Calculations on oxygen interstitial (O_i) in amorphous In-Ga oxide with In:Ga = 1:5 (avg. over sites) with HISS (remark: a learned potential made the glass; not checked against measurements, and a related check on crystals missed) yield a transition level below conduction band (0/-2) of 1.75 eV and a transition level above valence band (0/-2) of 2.37 eV.
With HISS, we obtain for the N_O defect in amorphous InGaZnO₄ with a low mass density of 4.75 g cm⁻³ (site: O, original neighbors: Ga 1.84 Å, Ga 2.02 Å, In 2.25 Å, Zn 2.35 Å) (remark: a learned potential made the glass; not checked against measurements, and a related check on crystals missed; one site in one model) a transition level below conduction band (+1/-1) of 1.22 eV and a transition level above valence band (+1/-1) of 2.18 eV.
With HSE06 (relaxed in HSE06), we obtain for an interstitial O₂ in amorphous InGaZnO_x (In:Ga:Zn = 1:1:4) (site next to a void, relaxing at q = 0 to triplet O₂ with one O–Zn bond of 2.30 Å and no metal bond on the other O) (remark: a learned potential made the glass; not checked against measurements, and a related check on crystals missed; one site in one model; includes a lasting rearrangement of the glass) a transition level below conduction band (0/-2) of 0.60 eV, a transition level below conduction band (0/-1) of 0.73 eV and a transition level below conduction band (-1/-2) of 0.47 eV.
Calculations on F on O's site in amorphous Ga2O3 (at an O site originally bonded to Ga at 1.83 Å, Ga at 1.91 Å, Ga at 1.92 Å) with r2SCAN meta-GGA (remark: a learned potential made the glass; not checked against measurements; one site in one model; the ion has left its site, so it's more like an interstitial near a neutral vacancy) yield a transition level below conduction band (+1/-1) of -0.25 eV.
With HSE06 hybrid DFT, we obtain for the N_O defect in a-In-Zn-O (In/Zn = 2/1) (mean of 4 sites, coordination of the replaced O: 3 In + 1 Zn) (remark: a learned potential made the glass; not checked against measurements, and a related check on crystals missed; a single hole may be bound too weakly) a transition level below conduction band (+1/0) of -0.10 eV, a transition level below conduction band (0/-1) of 0.44 eV, a transition level above valence band (+1/0) of 1.98 eV and a transition level above valence band (0/-1) of 1.44 eV.
With DD-PBE0, we obtain for N on O's site in amorphous In-Ga-Zn oxide (In:Ga:Zn = 2:1:3) (at an O site originally bonded to Zn at 1.89 Å, In at 2.05 Å, In at 2.12 Å) (remark: a learned potential made the glass; not checked against measurements, and a related check on crystals missed; a single hole may be bound too weakly; one site in one model) a transition level below conduction band (+1/0) of 0.78 eV, a transition level below conduction band (0/-1) of 0.27 eV, a transition level above valence band (+1/0) of 2.02 eV and a transition level above valence band (0/-1) of 2.54 eV.
With r2SCAN meta-GGA, we obtain for the N_O defect in a-Ga-Zn-O (Ga/Zn = 2/1) (O site, first shell in the undefected cell: 2 Ga at 1.85, 2.03 Å + 2 Zn at 2.12, 2.15 Å) (remark: a learned potential made the glass; not checked against measurements, and a related check on crystals missed; a single hole may be bound too weakly; one site in one model) a transition level below conduction band (0/-1) of 1.10 eV and a transition level above valence band (0/-1) of 0.53 eV.
With HSE06 hybrid DFT, we obtain for oxygen interstitial (O_i) in amorphous In-Zn oxide with In:Zn = 1:5 (at a site where it rests at charge 0 as a peroxide ion, with O bonded to In at 2.16 Å, In at 2.21 Å, and O bonded to Zn at 1.97 Å, Zn at 2.00 Å) (remark: a learned potential made the glass; not checked against measurements, and a related check on crystals missed; the RPA puts such levels lower in energy; one site in one model) a transition level below conduction band (0/-2) of 0.77 eV.